Calculated properties

[RPBE] Mo diffusion in bulk hcp Ru (remark: the same calculation in r2SCAN missed its lab check): migration barrier of the pair of substitutional Mo and a vacancy on Ru sites = 2.25 eV